DFT results

HSE06 run on Sc2Cu2Sn in #65 finished: density of states within about 0.2 eV of the Fermi level = 0.574 states/eV per atom
BEEF-vdW run on Ag5Cu, (010) film, about 8 Å thick ({11-20} on the underlying hexagonal axes), with Zn for the outermost Ag finished: density of states within about 0.2 eV of the Fermi level = 0.352 states/eV per atom
r²SCAN run on PdIrTe3(1 1 0) in #36, 8.0-Å-thick slab finished: density of states within about 0.2 eV of the Fermi level = 0.535 states/eV per atom
mBEEF run on LaRhAsO in P4/nmm, (100) surface, 6.1 Å film finished: density of states within about 0.2 eV of the Fermi level = 0.432 states/eV per atom
rVV10 run on ordered HfS1.5Te0.5 in #6 finished: density of states within about 0.2 eV of the Fermi level = 0.079 states/eV per atom, shear modulus (Hill average) = 20.17 GPa, Young's modulus (Hill average) = 50.08 GPa, Poisson's ratio (Hill average) = 0.241
PBEsol run on CaY2Ru(1 1 0) in #123, 12.0-Å-thick slab (remark: doubtful) finished: density of states within about 0.2 eV of the Fermi level = 0.915 states/eV per atom
PBEsol run on CsUAuTe3 in Cmcm, (110) surface, 8.4 Å film finished: density of states within about 0.2 eV of the Fermi level = 1.042 states/eV per atom, spin polarisation near the Fermi level = 100 %, largest spin moment on one atom = 2.015 μB
AM05 run on Zr2TiNi in #99 finished: density of states within about 0.2 eV of the Fermi level = 0.995 states/eV per atom, mean Fermi velocity = 2.520 10⁵ m/s
LDA run on V3Mo4(1 0 0) in #139, 4.6-Å-thick slab finished: density of states within about 0.2 eV of the Fermi level = 1.200 states/eV per atom
TM run on PtNb2S6 in #12 finished: density of states within about 0.2 eV of the Fermi level = 0.145 states/eV per atom
PBEsol run on Hf2Te, (100) slab, ca. 8 Å thick finished: density of states within about 0.2 eV of the Fermi level = 0.903 states/eV per atom
r²SCAN run on Ru4Pt3(1 1 0) in #139, 7.6-Å-thick slab finished: density of states within about 0.2 eV of the Fermi level = 1.149 states/eV per atom
LDA run on VTe4 in #125 finished: density of states within about 0.2 eV of the Fermi level = 0.243 states/eV per atom, spin polarisation near the Fermi level = 10.66 %, largest spin moment on one atom = 1.715 μB
r²SCAN+rVV10 run on Ni5Ga2Si in I4/mmm, (100) surface, 3.6 Å film (remark: doubtful) finished: density of states within about 0.2 eV of the Fermi level = 0.698 states/eV per atom
HSE06 run on Fe2Co2Ni(11-20) in #160, 3.7-Å-thick slab finished: density of states within about 0.2 eV of the Fermi level = 0.228 states/eV per atom, spin polarisation near the Fermi level = -10.62 %, largest spin moment on one atom = 3.325 μB
mBEEF run on Au4Ag5(1 1 0) in #139, 12.2-Å-thick slab finished: density of states within about 0.2 eV of the Fermi level = 0.283 states/eV per atom